DFT results

## tetragonal Ni$_4$Co$_2$Zr(101) slab [I4/mmm], d$_{slab}$ = 11.0 Å
BEEF-vdW results
magnetic moment: 0.6 μ_B/atom

## TiPt2Al4 [R-3m]
HSE12s results
magnetic moment: 0.2 μ_B/atom

## hexagonal InNi$_2$Co$_2$Sb(11$\bar{2}$0) slab [P$\bar{6}$m2], d$_{slab}$ = 4.2 Å
DFT (PBEsol) results
remark: not the ground state
magnetic moment: 0.6 μ_B/atom

## PtFe5 [P-1]
DFT (PBEsol) results
magnetic moment: 2.3 μ_B/atom

## trigonal Ga$_2$Fe$_2$S$_5$ [P$\bar{3}$m1]
rVV10 results
remark: not the ground state
magnetic moment: 0.8 μ_B/atom

## tetragonal Ni$_5$Fe(110) slab [P4/mmm], d$_{slab}$ = 6.9 Å
SOGGA results
magnetic moment: 1.0 μ_B/atom

## trigonal IrRbPoO$_6$ [P312]
r2SCAN+rVV10 results
magnetic moment: 0.2 μ_B/atom

## trigonal Ni$_3$CoFe$_2$(10$\bar{1}$0) slab [P$\bar{3}$m1], d$_{slab}$ = 8.5 Å
DFT (PBEsol) results
magnetic moment: 1.5 μ_B/atom